First-principles data

Crystal & Space group & Case & Theory & Remark & Conduction-band effective mass [m_e] \\
\hline
CsBe4As3 & No. 123 & - & AM05 & - & 0.36 \\
IrSbP & No. 14 & +1.6% biaxial strain parallel to (001) & r²SCAN & - & 0.45 \\
Al5Ga2P6As & No. 160 & external pressure of 1 GPa & r²SCAN & - & 0.34 \\
ZrTiPd2Si2 & No. 160 & - & r²SCAN & - & 0.96 \\
BTe3O3F15 & No. 176 & +3% biaxial strain parallel to (0001) & r²SCAN & - & 1.24 \\
Zn4S2SeTe & No. 156 & - & GGA-PBEsol & - & 0.11 \\
SnTeS4 & No. 2 & - & r2SCAN+D3(BJ) & - & 0.64 \\
SrPdF6 & No. 166 & - & GGA-PBEsol & doubtful & 1.33 \\
ZrP2O6F2 & P-3m1 & - & r2SCAN+D3(BJ) & - & 1.12 \\
ScZrTaO6 & No. 102 & [001]–[110] shear strain: +0.75% & mBEEF & - & 1.64 \\
ordered In0.8Ga0.2P & No. 82 & - & AM05 & - & 0.06 \\
C6H7IO3 & P1 & - & r²SCAN & - & 1.94 \\
MgSb4O8 & No. 2 & - & r2SCAN+D3(BJ) & - & 1.07 \\
orthorhombic silver aluminum oxide & - & - & vdW-DF-C09 & - & 0.35 \\
rhombohedral elemental selenium & No. 148 & external pressure of 4.5 GPa & PBEsol+D3+SOC & doubtful & 0.23 \\
LiAgTlAlS4 & No. 82 & - & r²SCAN & - & 0.35 \\
AgGa2PSe2 & No. 119 & - & r²SCAN & - & 0.10 \\
YGeTaO6 & No. 102 & - & GGA-PBEsol & - & 1.11 \\
BaLiSeF & No. 129 & - & r²SCAN & - & 0.62 \\
B2PAs & I-42d & +1.6% uniaxial strain along [001] & r2SCAN+rVV10 & - & 0.29 \\
Al3GaGe4Se4 & R-3m & - & r2SCAN+D3(BJ) & - & 0.40 \\
MgCdHg4Se2Te4 & No. 5 & - & r2SCAN+rVV10 & doubtful & 0.38 \\
C7H6FN3O4S2 & No. 1 & +1.2% biaxial strain parallel to (001) & HSE06+D3 & doubtful & 6.52 \\
Hf3Zr2SSe9 & P3m1 & - & rev-vdW-DF2 & doubtful: the gap is so narrow that the bands may be inverted & 0.43 \\